First-principles data

Formula; Symmetry; Case; Functional; Computed bandgap [eV]
NiPt3O8; P-3m1, no. 164; +0.75% biaxial strain parallel to (0001); HSE06; 1.98
Hg3Zn4Te7; Cm, no. 8; -; HSE06; 1.08
ZnCdHg4S2Se4; Cm; +1.5% biaxial strain in the (100) plane; WC; 0.00
Ca3Hg2AsP3; Cm; -; BEEF-vdW; 0.00
Cu2InBSe4; Fmm2, no. 42; -; WC; 0.00
K2PbTa2O7; I4/mmm, no. 139; -; DD-RSH-CAM; 4.49
Au2ClF3; C2, no. 5; -; r²SCAN+SOC; 0.00
NiAlSn; I4mm, no. 107; -; PBEsol; 0.00